CoIr₂NiSi₄ in Pm, no. 6, -0.5% equibiaxial strain in (001) by PBE → DOS near EF (about ±0.2 eV) 0.302 states/eV per atom, energy relative to the unstrained structure 0.782 meV/atom, mean in-plane stress (negative in compression) -1.685 GPa
NbSSe in R3m, +0.8% biaxial strain in the (0001) plane by GFN1-xTB (tight binding) → DOS near EF (about ±0.2 eV) 1.464 states/eV per atom, Fermi-surface average of vF 1.153 10⁵ m/s, energy relative to the unstrained structure 0.940 meV/atom, mean in-plane stress (negative in compression) 0.902 GPa